Crystal  Space group  Case  Theory  Result
InHfLu  P4/nmm  -  MACE-MPA-0 (machine-learned potential)  modulus of rigidity (Hill average) 32.28 GPa; E_Hill 85.67 GPa; C11 113.6 GPa; C12 69.22 GPa; C13 54.19 GPa; C33 163.9 GPa
Zr6GeBi2  P-62m  P-62m-type order, 42% pairs of dissimilar atoms  MACE-MPA-0 (machine-learned potential)  modulus of rigidity (Hill average) 48.63 GPa; E_Hill 126.8 GPa; C11 169.9 GPa; C12 81.12 GPa; C13 80.04 GPa; C33 147.3 GPa
Zn3Mg3S4Se2  P3m1  -  PET-OMAD-S (machine-learned potential)  modulus of rigidity (Hill average) 20.15 GPa; E_Hill 54.32 GPa; C11 89.13 GPa; C12 46.22 GPa; C13 39.92 GPa; C33 106.3 GPa
TaOBr2I  C2/m  -  MACE-MPA-0+D3(BJ) (machine-learned potential)  modulus of rigidity (Hill average) 16.89 GPa; E_Hill 41.51 GPa; polycrystalline Poisson's ratio ν (Hill average) 0.228
Al4GaBAs6  P3m1  -  GFN1-xTB (tight binding)  modulus of rigidity (Hill average) 30.01 GPa; E_Hill 79.39 GPa; C11 116.9 GPa; C12 55.44 GPa; C13 46.34 GPa; C33 143.3 GPa
Al2B2P3As  P3m1  -  PET-MAD-S 1.6 (machine-learned potential)  modulus of rigidity (Hill average) 67.67 GPa; E_Hill 166.3 GPa; C11 181.4 GPa; C12 45.26 GPa; C13 49.09 GPa; C33 289.5 GPa
Sn7In2  P-31m  -  MACE-MPA-0 (machine-learned potential)  modulus of rigidity (Hill average) 6.43 GPa; E_Hill 18.38 GPa; C11 57.95 GPa; C12 38.60 GPa; C13 34.99 GPa; C33 61.91 GPa
Al2Zn2S2Se3  P-3m1  -  PET-MAD-S 1.6+D3(BJ) (machine-learned potential)  modulus of rigidity (Hill average) 22.86 GPa; E_Hill 58.73 GPa; C11 112.4 GPa; C12 43.15 GPa; C13 17.13 GPa; C33 59.20 GPa
HgS  R3m  -  SOGGA  modulus of rigidity (Hill average) 15.52 GPa; E_Hill 42.96 GPa; C11 84.83 GPa; C12 54.60 GPa; C13 45.92 GPa; C33 94.24 GPa
RuHfCl6  P-31m  -  r²SCAN+rVV10  modulus of rigidity (Hill average) 10.39 GPa; E_Hill 26.33 GPa; C11 27.92 GPa; C12 6.98 GPa; C13 7.82 GPa
Ru2Co3  P4/mmm  -  MACE-MPA-0 (machine-learned potential)  modulus of rigidity (Hill average) 133.0 GPa; E_Hill 337.6 GPa; C11 428.8 GPa; C12 128.8 GPa; C13 183.2 GPa; C33 344.2 GPa
ordered Hf0.5Zr0.5GeO4  Pm  -  SevenNet-l3i5 (machine-learned potential)  modulus of rigidity (Hill average) 28.99 GPa; E_Hill 78.41 GPa; polycrystalline Poisson's ratio ν (Hill average) 0.352; polycrystalline longitudinal elastic wave velocity vl 4.476 km/s; S-wave velocity of the polycrystalline material 2.138 km/s; θD from the mean sound velocity 314.0 K
GaPt2Cr  P4/mmm  -  PET-OMat-S (machine-learned potential)  modulus of rigidity (Hill average) 72.33 GPa; E_Hill 189.4 GPa; polycrystalline Poisson's ratio ν (Hill average) 0.309; polycrystalline longitudinal elastic wave velocity vl 4.298 km/s; S-wave velocity of the polycrystalline material 2.258 km/s; θD from the mean sound velocity 305.0 K
Ag5ZrSc4  P4/mmm  -  PET-OMAD-S (machine-learned potential)  modulus of rigidity (Hill average) 28.24 GPa; E_Hill 76.72 GPa; C11 104.8 GPa; C12 80.51 GPa; C13 83.22 GPa; C33 108.8 GPa
InPd2Zr2P  I-42d  -  GGA-PBEsol  modulus of rigidity (Hill average) 52.71 GPa; E_Hill 140.2 GPa; C11 194.3 GPa; C12 104.0 GPa; C13 113.1 GPa
BiSnCu2Au2  Cmcm  -  PET-OMat-S (machine-learned potential)  modulus of rigidity (Hill average) 23.09 GPa; E_Hill 63.74 GPa; maximum zone-centre phonon frequency ω_max of the modelled cell 194.3 cm⁻¹; ΔE relative to the I4mm configuration -2.498 meV atom⁻¹; polycrystalline Poisson's ratio ν (Hill average) 0.380; polycrystalline longitudinal elastic wave velocity vl 3.164 km/s
BiAsTe3  C2/m  -  rVV10  modulus of rigidity (Hill average) 18.45 GPa; E_Hill 46.88 GPa; polycrystalline Poisson's ratio ν (Hill average) 0.271
Ni4PdCoFe2  P4/mmm  -  SevenNet-0 (machine-learned potential)  modulus of rigidity (Hill average) 42.41 GPa; E_Hill 117.5 GPa; C11 196.6 GPa; C12 180.2 GPa; C13 139.5 GPa; C33 218.5 GPa
CrCsS2O8  P-3  -  GGA-PBEsol  modulus of rigidity (Hill average) 24.61 GPa; E_Hill 58.47 GPa; C11 79.29 GPa; C12 9.20 GPa; C13 19.33 GPa; C33 37.88 GPa
Ni6Mn  C2/m  -  SevenNet-l3i5 (machine-learned potential)  modulus of rigidity (Hill average) 83.22 GPa; E_Hill 217.4 GPa; polycrystalline Poisson's ratio ν (Hill average) 0.306; polycrystalline longitudinal elastic wave velocity vl 5.778 km/s; S-wave velocity of the polycrystalline material 3.055 km/s; θD from the mean sound velocity 459.5 K
CoIr2Ti4  R-3m  -  PET-OMat-S (machine-learned potential)  modulus of rigidity (Hill average) 52.04 GPa; E_Hill 141.6 GPa; C11 244.6 GPa; C12 136.8 GPa; C13 133.2 GPa; C33 228.8 GPa
Ni4IrCo3  P4/mmm  -  MACE-MPA-0 (machine-learned potential)  modulus of rigidity (Hill average) 116.3 GPa; E_Hill 300.0 GPa; C11 413.9 GPa; C12 136.4 GPa; C13 179.0 GPa; C33 324.9 GPa
Al2Te3 (aluminum telluride)  Imm2  lattice fixed to that of Ga2Te3  GGA-PBEsol  modulus of rigidity (Hill average) 18.30 GPa; E_Hill 45.83 GPa; polycrystalline Poisson's ratio ν (Hill average) 0.252; polycrystalline longitudinal elastic wave velocity vl 3.414 km/s; S-wave velocity of the polycrystalline material 1.965 km/s
AuAgCs2S2  P-6m2  -  LDA+SOC  modulus of rigidity (Hill average) 15.18 GPa; E_Hill 41.07 GPa; C11 84.82 GPa; C12 66.63 GPa; C13 20.89 GPa; C33 58.59 GPa